Calculated properties

With r2SCAN+D3(BJ), we obtain for InGaAl2S4Se2 (space group Cm, monoclinic) a hole mass (harmonic mean over directions) of 0.829 m_e and an energy of mixing from InAlS2Se and GaAlS2Se in the Cmc21 structure of 6.054 meV/atom. With optB88-vdW, we obtain for Ca2NbN3 (space group C2/c, monoclinic) a hole mass (harmonic mean over directions) of 0.555 m_e. With DFT-PBEsol, we obtain for SnGe2SiSeS7 (space group P1, triclinic) a hole mass (harmonic mean over directions) of 0.927 m_e, a shear modulus (Hill average) of 12.54 GPa, a Young's modulus (Hill average) of 31.00 GPa, a highest zone-centre vibration of the computed cell of 532.9 cm⁻¹, an energy of mixing from SnGe2SiSe8 and SnGe2SiS8 in the P2 structure of 6.462 meV/atom and a Poisson's ratio (Hill average) of 0.236. Calculations on TiPtO4 (space group I4_1md, tetragonal) with r2SCAN+D3(BJ) yield a hole mass (harmonic mean over directions) of 1.434 m_e. With PBEsol+D3(BJ), we obtain for CdGaAsS (space group R3m) a hole mass (harmonic mean over directions) of 0.081 m_e. With DFT (r2SCAN), we obtain for Cd2Hg4S5Te (space group P3, trigonal) (remark: doubtful: the gap is so narrow that the bands may be inverted) a hole mass (harmonic mean over directions) of 0.107 m_e. With r2SCAN+D3(BJ), we obtain for BaSeS (space group Cmcm, orthorhombic) a hole mass (harmonic mean over directions) of 0.654 m_e. Calculations on CdZn3S2Se2 (space group Cm, monoclinic) with r2SCAN+D4 yield a hole mass (harmonic mean over directions) of 0.349 m_e. Calculations on InGa2AlS6 (space group C2/c, monoclinic) with DFT (r2SCAN) (remark: doubtful) yield a hole mass (harmonic mean over directions) of 0.541 m_e. With r2SCAN+rVV10, we obtain for a free-standing 2D crystal of BaBi2O4 (space group R-3m, rhombohedral) (2-layer slab) a hole mass (harmonic mean over directions) of 0.802 m_e. With DFT-PBEsol, we obtain for Rb5CuSb2 (space group R-3m, rhombohedral) a hole mass (harmonic mean over directions) of 1.083 m_e, a shear modulus (Hill average) of 5.15 GPa, a Young's modulus (Hill average) of 13.88 GPa, an elastic constant C11 of 28.42 GPa, an elastic constant C12 of 12.40 GPa and an elastic constant C13 of 4.05 GPa. With rVV10, we obtain for Sb2OSSe (space group C2/m, monoclinic) (remark: doubtful) a hole mass (harmonic mean over directions) of 0.574 m_e. Calculations on HfZr3O8 (space group Pm, monoclinic) with DFT-PBEsol yield a hole mass (harmonic mean over directions) of 1.078 m_e, a median energy of the optical transitions of 7.986 eV and an energy of mixing from HfO2 and ZrO2 in the Pnma structure of 0.520 meV/atom. Calculations on Cs2MgI4 (space group I4/mmm) with PBEsol+D3 yield a hole mass (harmonic mean over directions) of 1.220 m_e. With r2SCAN+D3(BJ), we obtain for TeSe2 (space group C2/m) a hole mass (harmonic mean over directions) of 0.142 m_e. With TASK, we obtain for Pb2Sn2Se3Te (space group Amm2, orthorhombic) a hole mass (harmonic mean over directions) of 0.131 m_e. With r2SCAN+rVV10, we obtain for MgY2GeO6 (space group R-3, rhombohedral) (remark: doubtful) a hole mass (harmonic mean over directions) of 1.149 m_e. With r2SCAN+D3(BJ), we obtain for LaFAt2 (space group R3m, rhombohedral) a hole mass (harmonic mean over directions) of 0.560 m_e. Calculations on In4Hf2SnO12 (space group P1, triclinic) with MVS (remark: doubtful) yield a hole mass (harmonic mean over directions) of 2.780 m_e. Calculations on a sheet of BiSbSe3 (space group Pmn21) (1 layer) with r2SCAN+D4 (remark: doubtful) yield a hole mass (harmonic mean over directions) of 0.582 m_e. With SCAN+rVV10, we obtain for Ba3CaO4 (space group Pm-3m, cubic) a hole mass (harmonic mean over directions) of 0.899 m_e. Calculations on Cs2NiCl5 (space group I4mm, tetragonal) with DFT (r2SCAN) yield a hole mass (harmonic mean over directions) of 1.877 m_e and a largest spin moment on one atom of 0.851 μB. Experimentally, Be2C (Fm-3m) has a Young's modulus of 350 GPa. Calculations on Be2C (space group Fm-3m) with SG4 yield a hole mass (harmonic mean over directions) of 0.293 m_e, a shear modulus (Hill average) of 238.8 GPa, a Young's modulus (Hill average) of 517.7 GPa, an elastic constant C11 of 580.5 GPa, an elastic constant C12 of 20.96 GPa and an elastic constant C44 of 214.8 GPa. With r2SCAN+rVV10, we obtain for GeBi2S2Te2 (space group R3m) a hole mass (harmonic mean over directions) of 0.818 m_e. With mTASK, we obtain for a free-standing 2D crystal of WSTe (space group Pm, monoclinic) (number of layers: 1) a hole mass (harmonic mean over directions) of 0.377 m_e. With DFT (r2SCAN), we obtain for KIrSe2 (space group R-3m, rhombohedral) a hole mass (harmonic mean over directions) of 0.855 m_e. With DFT-PBEsol, we obtain for Ba2AuN (space group R-3m) (remark: doubtful) a hole mass (harmonic mean over directions) of 0.437 m_e. Calculations on Y2GeCl2 (space group R-3m) with DFT (r2SCAN) yield a hole mass (harmonic mean over directions) of 0.555 m_e. With MGGAC, we obtain for a free-standing 2D crystal of Li2TeI6 (space group R-3, rhombohedral) (2-layer slab) a hole mass (harmonic mean over directions) of 1.440 m_e. With DFT-PBEsol, we obtain for Li2RaGeSe4 (space group I-42m, tetragonal) a hole mass (harmonic mean over directions) of 0.748 m_e, a shear modulus (Hill average) of 17.09 GPa, a Young's modulus (Hill average) of 44.25 GPa, an elastic constant C11 of 61.88 GPa and an elastic constant C12 of 31.06 GPa. Calculations on CdZn4Se2Te3 (space group Cm, monoclinic) with vdW-DF2 yield a hole mass (harmonic mean over directions) of 0.147 m_e. With optB88-vdW, we obtain for Cd6S5O (space group R3, rhombohedral) a hole mass (harmonic mean over directions) of 0.279 m_e.